Computed values

PBEsol run on mullite-type Al4Bi2O9 finished: hole mass (harmonic mean over directions) = 1.909 m_e
RPBE run on Na6AsPO8 [P23] (remark: doubtful) finished: hole mass (harmonic mean over directions) = 5.017 m_e
mBJ run on Al2ScInN4 [Pm, no. 6] (remark: doubtful) finished: hole mass (harmonic mean over directions) = 2.916 m_e
GLLB-SC run on Ga2Sb2S3Te2Se, 2D form finished: hole mass (harmonic mean over directions) = 0.269 m_e